Computed values

| Formula | Symmetry | Case | Method | Remark | Result |
|---|---|---|---|---|---|
| monoclinic C8H18N2Se4 | C2/m | - | r2SCAN+D3(BJ)-ATM | - | calculated band gap 1.54 eV |
| trigonal NaCuCdS2 | P3m1 | P = 1.5 GPa | r2SCAN+rVV10 | doubtful | hole mass (harmonic mean over directions) 0.353 m_e |
| trigonal V6NiP | P-3 | - | HISS | - | calculated band gap 0.00 eV |
| monoclinic PtNb2S4Se2 | C2/m | - | r2SCAN+D3(BJ) | - | volume 20.1 Å³/atom |